Computed values

We ran r²SCAN+rVV10 on an isolated slab with 6 metal-atom layers built from bulk antipolar Pbca HfO₂ in the (100) orientation (2 adsorbed H₂O per face per 26 Å² surface unit cell, indices based on a 10.0 × 5.2 × 5.0 Å unit cell) (remark: not checked against measurements) and found that its cation Bader charge averaged over cation layer 1 on both sides (layer 1 = outermost) is 2.66 e, its cation Bader charge averaged over cation layer 2 on both sides (layer 1 = outermost) is 2.66 e and its cation Bader charge averaged over cation layer 3 on both sides (layer 1 = outermost) is 2.66 e.